DFT results

According to transition-state theory on r2SCAN+rVV10 (no better than guessing on published processes), the initial uptake of HfI4 after the inhibitor aniline (100 Pa; a layer with a one-molecule gap in each cell wherever it stays) on bare W(110) versus amorphous Si3N4 with 4.3 NH2 and 4.3 NH per nm² (precursor at 10 Pa) (remark: this method missed its lab check on sticking probabilities; first steps on ideal surfaces, not a film's selectivity; one patch of a glass that a learned potential made; the slab has a lower form; this approach missed its lab check on selectivity; uptake on Si3N4 may be too high; uptake on W(110) may be too high) has a log10 of the uptake rate ratio of W(110) to Si3N4 at 150 °C of 0.0, a log10 of the uptake rate ratio of W(110) to Si3N4 at 250 °C of 0.0 and a log10 of the uptake rate ratio of W(110) to Si3N4 at 350 °C of 0.0.